Simulation summary

With r²SCAN+rVV10, we obtain for the reaction Si-C + HCl → Si-Cl + H-C of one molecule with one Si-C bond in hydrogenated amorphous silicon carbonitride (SiCN:H) with 39% H (modelled as Si36N22C28H54) (at one 1.92 Å bond picked for a low transition state, with the attacked Si bonded to 2 N and 2 C, and the leaving C to 1 H and 3 Si at angles of 93°, 102° and 146° to the bond, at the transition state) (remark: the glass is a bond-switching model; the highest of 2 saddles) a r(Si_attacked–C_leaving) of 2.32 Å, a separation between the Si under attack and the incoming molecule's Cl of 2.98 Å, a d(Cl_molecule–H_transferred) of 2.03 Å and a leaving C–transferred H separation of 1.13 Å.